First-principles data

α-cristobalite SiO2(101) with 4.9 single silanols per nm², reaction O-AlBr2* + H2O → O-AlBr(OH)* + HBr (co-reactant's ligand exchange; following O-H* + AlBr3 → O-AlBr2* + HBr; the grafted Al is bonded to one O and one OH of the surface), 1.63 nm² cell | HSE06-D3(BJ)//r²SCAN+rVV10 with a CCSD(T) cluster correction (remark: not checked against measurements) | final-state energy with the by-product desorbed, referenced to the isolated reactants 0.56 eV